| Formula | System | Method | Remark | Change in potential energy ΔU at t = 13.1 fs [eV] | Change in potential energy ΔU at t = 17.1 fs [eV] | Change in potential energy ΔU at t = 20.9 fs [eV] | Change in potential energy ΔU at t = 24.8 fs [eV] | Change in potential energy ΔU at t = 28.6 fs [eV] | Change in potential energy ΔU at t = 69.1 fs [eV] |
|---|---|---|---|---|---|---|---|---|---|
| adsorbate-free W(100) | one impact of a neutral 25 eV He atom, incidence along the surface normal, impact parameter 0.53 Å with respect to first-layer W and 1.73 Å with respect to W at 1.5 Å depth, surface temperature 0 K, depth counted downward from the top host atom | r2SCAN molecular dynamics | one trajectory, not a mean | 1.69 | 0.83 | 0.32 | 0.33 | 0.34 | 0.82 |